Q: What does r2SCAN give for Mn$_{3}$Co$_{4}$Si (R$\bar{3}$m)?
A: The surface energy weighted by Wulff facet area fractions is 2.448 J m⁻², the flatness of the equilibrium crystal habit is 1, the elongation ratio of the Wulff shape is 1.01, the equilibrium crystal shape (ECS) sphericity Ψ is 0.96 and the energy of formation for a particle 5 nanometres in size is -0.089 eV per atom.

Task: estimate the r2SCAN result for ScZr$_{2}$Sn (Cmcm).
Answer: surface energy weighted by Wulff facet area fractions 1.43 J m⁻², dominant facet family's share of the equilibrium crystal shape (ECS) area 24 %, flatness of the equilibrium crystal habit 1.096, elongation ratio of the Wulff shape 1.05, equilibrium crystal shape (ECS) sphericity Ψ 0.94 and energy of formation for a particle 5 nanometres in size -0.153 eV per atom

Q: What does r2SCAN give for Hf2V2C3 (R-3m)?
A: The surface energy weighted by Wulff facet area fractions is 1.947 J m⁻², the dominant facet family's share of the equilibrium crystal shape (ECS) area is 68 %, the flatness of the equilibrium crystal habit is 1, the elongation ratio of the Wulff shape is 1.05, the equilibrium crystal shape (ECS) sphericity Ψ is 0.89 and the energy of formation for a particle 5 nanometres in size is -0.532 eV per atom.

Task: estimate the r²SCAN+rVV10 result for LaCu$_{3}$Ge (Cmcm).
Answer: surface energy weighted by Wulff facet area fractions 1.409 J m⁻², dominant facet family's share of the equilibrium crystal shape (ECS) area 23 %, flatness of the equilibrium crystal habit 1.1, elongation ratio of the Wulff shape 1, equilibrium crystal shape (ECS) sphericity Ψ 0.96 and energy of formation for a particle 5 nanometres in size -0.156 eV per atom